Calculated properties

DFT-PBEsol run on AuLaO2 (space group No. 11) finished: mass per unit volume = 8.072 g cm⁻³, average distance from each atom to its closest neighbor = 2.096 Å, lattice parameter a = 6.295 Å, unit cell dimension b = 3.852 Å, unit cell dimension c = 6.672 Å, interaxial angle β in the conventional cell = 110.7 °
DFT (r2SCAN) run on AlCd8 (space group No. 139) finished: mass per unit volume = 8.050 g cm⁻³, average distance from each atom to its closest neighbor = 3.076 Å, lattice parameter a = 9.337 Å, unit cell dimension c = 4.383 Å, mean distance d_avg of the 12 nearest atoms from the Cd site = 3.111 Å
DFT (r2SCAN) run on Al3Ru4W (space group No. 123) finished: mass per unit volume = 10.16 g cm⁻³, average distance from each atom to its closest neighbor = 2.607 Å, lattice parameter a = 4.259 Å, unit cell dimension c = 6.027 Å, mean distance d_avg of the 8 nearest atoms from the W site = 2.612 Å
r2SCAN+rVV10 run on HfPtS2Te4Zr (space group No. 8) finished: mass per unit volume = 6.981 g cm⁻³, average distance from each atom to its closest neighbor = 2.615 Å, lattice parameter a = 16.58 Å, unit cell dimension b = 3.759 Å, unit cell dimension c = 8.427 Å, interaxial angle β in the conventional cell = 109.7 °
DFT (r2SCAN) run on AgKMgS2 (space group No. 13) finished: mass per unit volume = 3.071 g cm⁻³, average distance from each atom to its closest neighbor = 2.564 Å, lattice parameter a = 7.182 Å, unit cell dimension b = 5.925 Å, unit cell dimension c = 6.268 Å, interaxial angle β in the conventional cell = 107.4 °
DFT (r2SCAN) run on rock-salt BiSe finished: mass per unit volume = 8.319 g cm⁻³, average distance from each atom to its closest neighbor = 3.063 Å, lattice parameter a = 6.126 Å, mean distance d_avg of the 6 nearest atoms from the Bi site = 3.063 Å; vs observed: a = 5.99 Å (halite, 298 K); BiSe (hexagonal, P-3m1): density 8.4 g/cm³
DFT (r2SCAN) run on Li2SrS2 (space group P-3m1) finished: mass per unit volume = 2.700 g cm⁻³, average distance from each atom to its closest neighbor = 2.550 Å, lattice parameter a = 4.142 Å, unit cell dimension c = 6.855 Å, mean distance d_avg of the 4 nearest atoms from the S site = 2.508 Å
hybrid DFT (HSE06) run on Pb3ZnS2Te2 (space group R3m) finished: mass per unit volume = 5.792 g cm⁻³, average distance from each atom to its closest neighbor = 2.749 Å, lattice parameter a = 4.363 Å, unit cell dimension c = 52.51 Å, mean distance d_avg of the 4 nearest atoms from the Pb site = 2.999 Å
DFT (r2SCAN) run on NbO8TaY2 (space group No. 5) finished: mass per unit volume = 6.523 g cm⁻³, average distance from each atom to its closest neighbor = 1.959 Å, lattice parameter a = 7.029 Å, unit cell dimension b = 10.98 Å, unit cell dimension c = 5.076 Å, interaxial angle β in the conventional cell = 131.1 °
DFT (r2SCAN) run on GaN2Sc (space group No. 59) finished: mass per unit volume = 5.692 g cm⁻³, average distance from each atom to its closest neighbor = 2.131 Å, lattice parameter a = 3.083 Å, unit cell dimension b = 4.452 Å, unit cell dimension c = 6.067 Å, mean distance d_avg of the 6 nearest atoms from the Ga site = 2.156 Å
DFT (r2SCAN) run on As4Ga2HgSn (space group No. 121) finished: mass per unit volume = 6.174 g cm⁻³, average distance from each atom to its closest neighbor = 2.518 Å, lattice parameter a = 5.883 Å, unit cell dimension c = 11.79 Å, mean distance d_avg of the 4 nearest atoms from the Hg site = 2.620 Å
DFT (r2SCAN) run on AlHfPt (space group No. 194) finished: mass per unit volume = 12.99 g cm⁻³, average distance from each atom to its closest neighbor = 2.686 Å, lattice parameter a = 4.411 Å, unit cell dimension c = 6.078 Å, mean distance d_avg of the 14 nearest atoms from the Hf site = 2.976 Å
DFT-PBEsol run on AsNb2P (space group No. 160) finished: mass per unit volume = 7.283 g cm⁻³, average distance from each atom to its closest neighbor = 2.509 Å, lattice parameter a = 3.509 Å, unit cell dimension c = 18.71 Å, mean distance d_avg of the 6 nearest atoms from the Nb site = 2.560 Å
DFT (r2SCAN) run on In3NP2 (space group No. 44) finished: mass per unit volume = 5.315 g cm⁻³, average distance from each atom to its closest neighbor = 2.307 Å, lattice parameter a = 3.954 Å, unit cell dimension b = 11.95 Å, unit cell dimension c = 5.557 Å, mean radius of the first coordination shell around the indium site = 2.223 Å
DFT (r2SCAN) run on As2Ba2Sr (space group No. 164) finished: mass per unit volume = 4.646 g cm⁻³, average distance from each atom to its closest neighbor = 3.277 Å, lattice parameter a = 5.459 Å, unit cell dimension c = 7.092 Å, mean distance d_avg of the 8 nearest atoms from the As site = 3.400 Å
hybrid DFT (HSE06) run on Cd2HfSnO6 (space group R3) finished: mass per unit volume = 8.177 g cm⁻³, average distance from each atom to its closest neighbor = 2.084 Å, lattice parameter a = 5.523 Å, average distance between Sn and its 6 nearest neighbours = 2.066 Å, average distance between Hf and its 6 nearest neighbours = 2.092 Å
DFT-PBEsol run on MgBeCd4Se2Te4 (space group C2) finished: mass per unit volume = 5.411 g cm⁻³, average distance from each atom to its closest neighbor = 2.572 Å, lattice parameter a = 6.204 Å, unit cell dimension b = 18.33 Å, unit cell dimension c = 6.216 Å, interaxial angle β in the conventional cell = 90.51 °
DFT (r2SCAN) run on InPtSn (space group No. 216) finished: mass per unit volume = 10.68 g cm⁻³, average distance from each atom to its closest neighbor = 2.787 Å, average distance between Sn and its 4 nearest neighbours = 2.787 Å, average distance between In and its 4 nearest neighbours = 2.787 Å
DFT (r2SCAN) run on CTi (space group No. 187) finished: mass per unit volume = 4.624 g cm⁻³, average distance from each atom to its closest neighbor = 2.210 Å, lattice parameter a = 3.040 Å, unit cell dimension c = 2.686 Å, mean distance d_avg of the 6 nearest atoms from the Ti site = 2.210 Å; vs observed: CTi (cubic, Fm-3m): density 4.93 g/cm³ (293 K)
DFT (r2SCAN) run on Mg2ScAl3O8 (space group Cm) finished: mass per unit volume = 3.939 g cm⁻³, average distance from each atom to its closest neighbor = 1.925 Å, lattice parameter a = 9.344 Å, unit cell dimension b = 2.833 Å, unit cell dimension c = 9.638 Å, interaxial angle β in the conventional cell = 90.94 °
DFT (r2SCAN) run on Cl4Na2O2Ru (space group No. 139) finished: mass per unit volume = 2.955 g cm⁻³, average distance from each atom to its closest neighbor = 2.322 Å, lattice parameter a = 6.905 Å, unit cell dimension c = 7.561 Å, mean distance d_avg of the 12 nearest atoms from the Na site = 3.211 Å
DFT (r2SCAN) run on AgAlS4Si (space group No. 82) finished: mass per unit volume = 3.134 g cm⁻³, average distance from each atom to its closest neighbor = 2.210 Å, lattice parameter a = 5.720 Å, unit cell dimension c = 9.431 Å, mean distance d_avg of the 2 nearest atoms from the S site = 2.198 Å
DFT-PBEsol run on CGe2Pb5 (space group No. 25) finished: mass per unit volume = 9.359 g cm⁻³, average distance from each atom to its closest neighbor = 2.553 Å, lattice parameter a = 3.293 Å, unit cell dimension b = 10.54 Å, unit cell dimension c = 6.102 Å, mean radius of the first coordination shell around the lead site = 3.020 Å
DFT (r2SCAN) run on NaAlS2 (space group R-3m) finished: mass per unit volume = 2.209 g cm⁻³, average distance from each atom to its closest neighbor = 2.469 Å, lattice parameter a = 3.587 Å, unit cell dimension c = 23.09 Å, mean distance d_avg of the 2 nearest atoms from the Na site = 2.559 Å